{"compound": "HgCd3Se2Te2", "space_group": "R3m", "system": "-3% biaxial strain in the (10-10) plane, other dimensions held", "method": "PET-OMAD-S (machine-learned potential)", "energy relative to the unstrained cell [meV/atom]": 18.79, "mean in-plane stress, positive in tension [GPa]": -3.409}